| crystal | space group | case | theory | remark | result |
|---|---|---|---|---|---|
| the product complex of the gas-phase protolysis W((CH3)3CN)2(N(CH3)2)2 + HCOOH → W((CH3)3CN)2(N(CH3)2)(HCOO) + HN(CH3)2 | - | singlet | ωB97X-D3(BJ) | - | W–N separation for the bond that undergoes scission in the reaction 2.31 angstrom; Mayer bond order of the W–N bond broken in the reaction 0.38; H–O separation for the bond that undergoes scission in the reaction 3.79 angstrom; Mayer bond order of the H–O bond broken in the reaction 0.00; W-O internuclear distance for the bond formed in going from reactants to products 2.30 angstrom; Mayer bond order of the W–O bond formed in the reaction 0.79 |
| defect complex of an oxygen vacancy and an added hydrogen atom near the a-HfO<sub>2</sub>/a-InGaZnO<sub>4</sub> heterointerface | - | 1.9 angstroms inside the HfO<sub>2</sub> (amorphous) from interface 1 | DFT-HSE06 | one site in one model; includes a wider rearrangement of the stack; a lower structure may be missing; the passivant doesn't stay bonded at the defect; not checked against measurements | H binding energy with E<sub>F</sub> at the valence band edge of a-InGaZnO<sub>4</sub> (free-atom reference, positive = bound) 5.96 eV; energy released on binding a free H atom, with the Fermi level at mid-gap of amorphous InGaZnO<sub>4</sub> 4.65 eV; binding energy E<sub>b</sub> referenced to an isolated H atom, positive for a bound state, for the Fermi level at the conduction band minimum of amorphous InGaZnO<sub>4</sub> 3.34 eV |
| TiSi | Pnma | V_Si–I complex, I adjacent to 7 Ti and 3 Si | DFT-r2SCAN | rough, from a coarse k-mesh | Ω<sub>rel</sub> 12.2 Å^3 |
| HfZrO<sub>4</sub> | Pc | S-for-O substitution, O site, 2 Hf + 1 Zr neighbours at a mean 2.11 Å, net moment 1 μB at charge +3 and 0 μB at charge +2, metastable form at charge +2 | HISS | one charge is never the lowest (negative U); the carrier changes its orbital on the way; from an extrapolated curve; such barriers missed their lab check, and real ones can be far lower | classical electron-capture energy barrier from the crossing of the configuration-coordinate curves, initial charge +3 1.36 eV |
| bare a-Al<sub>2</sub>O<sub>3</sub> surface | - | surface Al atom (bonded to 3 O, and to Cl of the adsorbate; 0.2 Å below the adsorbate-free surface's top heavy atom) beside intact adsorbed ZrCl4, at a coverage of 0.90/nm² | r2SCAN ΔSCF on r2SCAN+rVV10 geometries | its lab check passed, but had no case like this; one small patch, and a learned potential made the glass; at best metastable, as a reacted form is lower | binding energy offset of the aluminum 2p3/2 photoemission peak from the substrate's own peak 0.04 eV; initial-state component of the Al 2p3/2 binding energy shift with respect to the substrate line -0.06 eV; final-state (screening) contribution to the Al 2p3/2 binding energy shift from the substrate line 0.10 eV |
| Hf(NEtMe)4 adsorbed on bare Ti(0001) | - | coverage 0.64 per nm², intact | r2SCAN+rVV10 | the slab's magnetism is unchecked; the slab's magnetism is probably much exaggerated; at best metastable, as a reacted form is lower in r2SCAN+rVV10 | largest Δd(C-N) on adsorption 0.042 angstrom |
| InAlP<sub>2</sub> (P-4m2) with 6.25% of the P sites occupied by S (1.4×10²¹ cm⁻³) | - | neutral dopants arranged periodically in an ordered alloy, fixed undoped r2SCAN cell, without spin-orbit interaction | DFT-r2SCAN | the same calculation in HSE06 missed its lab check; the sampled k-points may miss some valleys | optical mass m<sub>opt</sub> with the donors replaced by host atoms and jellium at the same free-electron count 0.445 m_0; intraband plasma frequency of the pure host at equal electron doping with a homogeneous neutralizing background 2.05 eV |
| hexagonal La<sub>2</sub>O<sub>3</sub> | - | missing O atom next to H at an interstitial site, charge -3, spin 1, on the O site with 4 La at a mean 2.39 Å, about C3v symmetry, nucleus: La with 7 O at 2.36 to 2.87 Å and 1 H at 2.38 Å, 3.76 Å from the atom with the most spin | DFT-HSE06 | hardly checked against measurements for such a metal; not fully relaxed; the orbital term is left out, and may be large; the isotropic part lacks core polarization | isotropic HFCC for lanthanum-139 -8.19 MHz; lanthanum-139 axial hyperfine parameter b (with A∥ = a + 2b) -0.35 MHz |
| m-HfO<sub>2</sub> | - | Ba-for-Hf substitution next to a W-for-Hf substitution, minimum-energy configuration at every charge state | DFT-HSE06 | not checked against measurements | minimum principal component of the elastic dipole tensor for q = 0 (positive = expansive) 11.8 eV; second-largest principal component of the elastic dipole tensor for charge state 0 (positive if the defect expands the lattice) 22.6 eV; highest principal component of the elastic dipole tensor, P<sub>max</sub> (charge state 0, positive for expansion of the host) 33.1 eV |
| bare monoclinic ZrO2(001) | - | surface Zr atom (bonded to 5 O, and to O of the adsorbate; 1.2 Å below the adsorbate-free surface's top heavy atom; one of 2 alike) beside reacted MoO2Cl2 (split into ClMoO2 (on O and Zr) and Cl (on Zr)), coverage 0.93 per nm² | HSE06 ΔSCF on r2SCAN+rVV10 geometries | its lab check passed, but had no case like this; the surface is metastable, as it has a lower form; its calibration, in a metal, may not carry over; other products may be lower; less sure for a transition metal in a compound | E<sub>B</sub>(Zr 3d5/2) (adsorbate-free surface E<sub>vac</sub> = 0, calibrated to one experimental line) 187.31 eV |
| a-Ta<sub>2</sub>O<sub>5</sub> between two TiN(001) contacts (5.2 extra O/nm²) | - | N atom (bonded to 4 Ti at 2.08 to 2.17 Å and 1 Al at 2.09 Å; bonded to the added Al; in the electrode's outer plane) at Al on Ti's site (0.3 Å outside the electrode's outer plane) in a stack | LAK ΔSCF on r2SCAN geometries | atoms' shifts narrowly missed their lab check; one small model of the interface | N 1s BE shift vs. the same atom without the defect -0.16 eV |
| gas-phase GeH<sub>4</sub> activation by Rh(CH<sub>2</sub>CHCH<sub>2</sub>)(CO)<sub>2</sub> through oxidative addition to yield RhH(CH<sub>2</sub>CHCH<sub>2</sub>)(GeH<sub>3</sub>)(CO)<sub>2</sub> | - | - | ωB97X-D3(BJ) | - | atomic charge of Rh in the first reactant from Hirshfeld population analysis 0.16 e; Ge–H interatomic distance for the bond undergoing reaction in the second reactant 1.53 angstrom; Mayer bond order of the second reactant's reacting germanium–hydrogen bond 0.96; Hirshfeld (stockholder) charge of germanium in the second reactant 0.24 e |
| amorphous indium-zinc oxide (1:3 In:Zn) | - | O atom (neighbours In at 2.06 Å (which has 6 O), In at 2.07 Å (6 O), In at 2.08 Å (6 O); 3.86 Å from the defect) at an O vacancy holding one H (charge -1; as H on metal; the missing O was bonded to 1 In and 3 Zn; nearest metals Zn at 1.9 Å, Zn at 2.1 Å, Zn at 2.1 Å, In at 2.2 Å and Zn at 3.1 Å) | LAK ΔSCF on r2SCAN geometries | not checked against measurements; a learned potential made the glass; it may ionize in a larger cell; metals trap two of the electrons, and in HSE06 such forms are almost never as stable as charge +1; without the cell's charged background, about 0.2 eV higher per unit of positive charge | O 1s XPS binding energy shift vs. the mean over O atoms in the defect-free film -0.50 eV |
| the reaction CC(O)O* → CO2* + C* on Rh(100) | - | - | optB88-vdW//rev-vdW-DF2 | not checked against measurements | reaction energy for separately adsorbed reactants and products -0.84 eV |
| F on O's site in amorphous In-Ga-Zn oxide (In:Ga:Zn = 4:2:3) | - | - | HISS | a learned potential made the glass; not checked against measurements; a lower hop is often missed; one hop doesn't show how mobile it is | standard deviation over sites of the lowest single-hop barrier for F migration, charge +1 0.41 eV |
| an extra C atom in amorphous TiSi | - | in one cell, at the most stable site, with nearby atoms Ti 2.06, Ti 2.10, Ti 2.13, Ti 2.19, Ti 2.19, Ti 2.21 Å away, without zero-point energy | RPBE on rescaled r2SCAN geometries | not checked against measurements; a site's energy may be too low, if the glass itself settled; a most stable site has a host atom moved to another place, and a lower one may have been missed; a learned potential made the glass | E<sub>sol</sub> per atom at the most stable site, diamond reference -0.66 eV |
| a parallel bilayer of GaSe in AbbA BccB stacking | - | at -4% biaxial strain, sites lettered from the bottom, anions in capitals | HSE06 on r2SCAN+rVV10 geometries | not checked against measurements | site-averaged interlayer electrostatic potential difference φ<sub>upper</sub> − φ<sub>lower</sub> -14.0 mV |
| 4H-SiC | - | vanadium-for-Si substitution next to H at an interstitial site, 4H polytype, charge 0, spin 1, on the quasi-cubic site of Si, about Cs symmetry, nucleus: Si with 4 C at 1.84 to 1.89 Å, 3.12 Å from the atom with the most spin, mean of 2 alike | DD-PBE0 on HSE06 geometries | the isotropic part lacks core polarization | ²⁹Si isotropic hyperfine coupling constant -6.25 MHz; anisotropic ²⁹Si hyperfine constant b (A∥ = a + 2b) -0.61 MHz |
| Si–Si bond scission in Si(SiH<sub>3</sub>)<sub>2</sub>F-SiH<sub>3</sub> (Si cluster model) by aqueous F⁻ in the presence of NH<sub>4</sub>⁺ | - | 3 additional explicit water molecules, 1 M preassociated etchant, associative pathway | ωB97M-V/C-PCM//B3LYP-D4 | this method missed its lab check; B3LYP-D4 and ωB97M-V disagree, so the saddle may be misplaced | Gibbs energy of activation at 25 °C taken as the largest increase from the reactants or any preceding minimum 76.0 kJ/mol; log10 of the Eyring rate constant per bond (s⁻¹) at 25 °C and 1 M preassociated etchant -0.5 |
| GaP | - | Pd-for-Ga substitution, charge 0, spin 3/2, about Td symmetry, nucleus: Ga with 4 P at 2.36 to 2.37 Å, 3.84 Å from the atom with the most spin, mean of 12 alike | DD-PBE0 on HSE06 geometries | the ground state is unsure | N↑ − N↓ in the atom's Voronoi cell 0.021 electrons |
| Ge-H bond cleavage of cluster GeH(SiH<sub>3</sub>)<sub>2</sub>-H (SiGe model) by acid hydrolysis, H<sub>3</sub>O⁺(aq) | - | microsolvated by 3 additional H2O, c(etchant) = 1 mol/L, direct path without an adduct | ωB97M-V/C-PCM//B3LYP-D4 | this method missed its lab check; ωB97M-V's barriers for Ge and SiGe are far above those from measured etch rates | Gibbs energy of activation at 25 °C taken as the largest increase from the reactants or any preceding minimum 148.9 kJ/mol; base-10 logarithm of the per-bond Eyring rate in s⁻¹ at 25 °C and an etchant concentration of 1 mol L⁻¹ -13.3 |
| H elimination from Mo((CH<sub>3</sub>)<sub>3</sub>CN)2(N(CH<sub>3</sub>)<sub>2</sub>)2* to Mo(CH<sub>3</sub>C(CH<sub>2</sub>)(CH<sub>3</sub>)N)((CH<sub>3</sub>)<sub>3</sub>CN)(N(CH<sub>3</sub>)<sub>2</sub>)2* + H* on the Mo(110) slab precovered by 9.1 CO species per nm² | - | simulation cell of 1.75 nm² in the surface plane | harmonic transition-state theory on optB88-vdW//rev-vdW-DF2 | the same calculation in rev-vdW-DF2 missed its lab check on clean surfaces' barriers; the barrier may be far too high, as the path may not begin at the reactant's lowest pose; may be too fast, as any rise to the separated fragments isn't counted | log10 of the rate constant of the forward reaction in s⁻¹ at 200 °C -1.7; log10 of the rate constant of the forward reaction in s⁻¹ at 300 °C 1.1; log10 of the rate constant of the forward reaction in s⁻¹ at 400 °C 3.2; log10 of the reactive sticking coefficient at 300 °C, neglecting site blocking by the layer -8.7 |
| amorphous indium-gallium oxide (1:2 In:Ga) | - | In atom (bonded to 5 O; 3.66 Å from the defect) at an O vacancy holding one H (charge -1; as H on metal; the missing O was bonded to 2 Ga; nearest metals Ga at 1.4 Å, Ga at 1.7 Å, Ga at 2.6 Å, In at 2.9 Å and In at 3.5 Å) | HSE06 on r2SCAN geometries | such values missed their lab check, which had only other elements; a learned potential made the glass; metals trap two of the electrons, and in HSE06 such forms are almost never as stable as charge +1 | QCC C_Q for In-115 -209 MHz |
| α-cristobalite SiO<sub>2</sub>(101) surface with 4.9 single silanol groups per nm² | - | band of the rock of CH3 bonded to N (mixed with the antisymmetric N-C stretch of CH3 bonded to N; bend of OH bonded to Si; the 2nd highest in wavenumber of 3 such; 10 modes per cell) at the reacting site after the step O-SiMe3* + Sn(NMe2)4 → O-Sn(NMe2)3* + SiMe3(NMe2) (earlier: SiMe3(NMe2) binds at O-H and loses NMe2 as HNMe2), lateral cell size 1.6 nm² | r2SCAN+rVV10 | such values missed their lab check in r2SCAN+rVV10; the product may have lower forms | position of the band's lowest-lying mode in the harmonic approximation 1072 cm^-1; upper end of the band's harmonic frequency range 1166 cm^-1; ν̃_harm (E ⊥ surface) 1106 cm^-1; harmonic frequency for in-plane polarization 1129 cm^-1 |
| amorphous In-Zn oxide (In:Zn = 1:1) | - | O atom (bonded to 3 In and 2 Zn; 3.99 Å from the defect) at interstitial H (charge +1; as a hydroxyl; nearest metals Zn at 2.5 Å, In at 2.6 Å, In at 2.6 Å, In at 2.7 Å and In at 3.1 Å) | LAK on r2SCAN geometries | such values missed their lab check; a learned potential made the glass; includes a lasting rearrangement of the glass | electric quadrupole coupling constant C_Q of the O-17 nucleus 0.90 MHz |
| amorphous In-Zn oxide (In:Zn = 2:1) | - | O atom (bonded to 2 In and 2 Zn; 3.44 Å from the defect) at an O vacancy holding two H (charge +2; as one H on metal and a hydroxyl; the missing O was bonded to 4 In; nearest metals In at 1.9 Å, In at 2.0 Å, In at 2.4 Å, In at 2.6 Å and In at 3.3 Å) | HSE06 on r2SCAN geometries | such values missed their lab check; a learned potential made the glass; includes a lasting rearrangement of the glass | electric quadrupole coupling constant C_Q of the O-17 nucleus 1.94 MHz |
| NiAl | Pm-3m | V_Ni–He complex, He adjacent to 8 Al and 6 Ni | DFT-r2SCAN | not checked against measurements | binding energy E<sub>b</sub> between the vacancy and the He interstitial (zero-point vibrations omitted, positive if binding is favourable) 3.07 eV; vacancy trapping energy of interstitial helium with zero-point correction (positive when trapping is favorable) 3.07 eV |
| (0001) face of beta-Si<sub>3</sub>N<sub>4</sub> carrying 6.0 OH sites and 6.0 NH sites per nm² | - | band of the antisymmetric C-H stretch of CH3 bonded to Si (6 modes per cell) at the reacting site after the step O-H* + SiMe3(NMe2) → O-SiMe3* + HNMe2, lateral cell size 1.5 nm² | rev-vdW-DF2 | the product may have lower forms | avg. bond length (stretching bonds) 1.103 angstrom |
| adsorbate-free Ru (0001) facet | - | C atom (in C14H18Ru; bonded to 2 C and Ru, and to Ru of the surface) of reacted Ru(EtCp)2 (rearranged), at a coverage of 0.99/nm² | r2SCAN ΔSCF on r2SCAN+rVV10 geometries | its lab check passed, but had no case like this; other products may be lower | binding energy of the C 1s photoemission line (zero at the Fermi level, calibrated using one measured line) 283.76 eV |
| MgZnSe<sub>2</sub> | P-4m2 | Mn at an interstitial site, ordered phase of the alloy | DD-RSH-CAM | a lower state may be missing; less sure for a partly filled d or f shell; this method missed its lab check | transition level ε(2+/+) measured from the VBM 3.01 eV; transition level ε(2+/+) measured down from the CBM 0.74 eV |
| β-ZrF4(100) | - | ligand transfer F* + Al(CH3)3 → CH3* + AlF(CH3)2, which hands CH3 to a top Zr atom (originally bonded to 6 F; already with 1 CH3 in place of as many F), 1.54 nm² cell | r2SCAN+rVV10 | not checked against measurements; the product has a lower form | reaction energy from the most strongly bound state found to the separated products 2.20 eV |
| clean InN(10-10) | - | reaction GeH4(g) → GeH3* + H* (dissociative adsorption; GeH3 goes to the N atom and H to the In atom) at two top atoms that face each other across a trough (bare In and bare N), 1.61 nm² cell | r2SCAN+rVV10 | this method missed its lab check on barriers | barrier height referenced to the adsorbed state 0.18 eV; ΔE‡ measured from the infinitely separated reactants -0.27 eV; backward reaction barrier 1.25 eV; energetic span δE, max(E<sub>j</sub> − E<sub>i</sub>) with state j after state i 0.18 eV |